DFT results

Within PBE+U, ferric molybdate (Fe2Mo3O12) in Pm is found to have a net magnetic moment μ of 0.0 Bohr magnetons per atom.

Within r²SCAN, Ca2InN in Cmcm is found to have a net magnetic moment μ of 0.0 Bohr magnetons per atom.

Within r2SCAN+U+rVV10, Co2 F1 Fe1 O3 in Ima2 is found to have a net magnetic moment μ of 0.7 Bohr magnetons per atom.

Within r²SCAN, Br2 Ni2 Te1 in R3m is found to have a net magnetic moment μ of 0.0 Bohr magnetons per atom.

Ba1 O6 Pb1 Ra1 Te1 in R3 was studied in HSE, where its net magnetic moment μ equals 0.0 Bohr magnetons per atom.

Within r²SCAN, Nb2 Pd1 Ta2 in Fmmm is found to have a net magnetic moment μ of 0.0 Bohr magnetons per atom.

Within PBE0, YbZrF6 in Fm-3m is found to have a net magnetic moment μ of 0.0 Bohr magnetons per atom.

C4 Mg1 N4 Na4 in I4mm was studied in r²SCAN, where its net magnetic moment μ equals 0.0 Bohr magnetons per atom.

Gd1 In1 Pt4 in F-43m was studied in GGA-PBE, where its net magnetic moment μ equals 0.0 Bohr magnetons per atom.

Within r2SCAN+D4, I3 Ir1 Te4 W2 in P312 is found to have a net magnetic moment μ of 0.0 Bohr magnetons per atom.

Br1 I4 Ta1 in Pmmn was studied in r2SCAN+D4, where its net magnetic moment μ equals 0.0 Bohr magnetons per atom.

Within GGA-PBE, C4 Si1 V2 W3 in P-6m2 is found to have a net magnetic moment μ of 0.0 Bohr magnetons per atom.

Ag1 Cl4 Cs2 Li1 in I-42d was studied in r²SCAN, where its net magnetic moment μ equals 0.0 Bohr magnetons per atom.

Ge1 Mn3 N1 in Cmcm was studied in GGA-PBE, where its net magnetic moment μ equals 0.0 Bohr magnetons per atom. Measurements on Ge1 Mn3 N1 (T4 tetragonal, I4/mcm) find a saturation moment per atom of 0.158 μB (approximate, extrapolated to 0 K and infinite field).

Ge2 Mn5 Na2 O10 in C2 was studied in r2SCAN+U, where its net magnetic moment μ equals 0.3 Bohr magnetons per atom.

TlTaOCl4 in C2/m was studied in r2SCAN+rVV10, where its net magnetic moment μ equals 0.0 Bohr magnetons per atom.